{"compound": "Sc6Ru3Zn3BC2", "space_group": "C2/m", "method": "r2SCAN", "average distance from the Ru site to its 2 nearest neighbors [Å]": 1.950}